Simulation summary

With r²SCAN, we obtain for a-Ga0.66In0.34O1.5 (remark: a learned potential made the glass) a static dielectric constant of 13.3.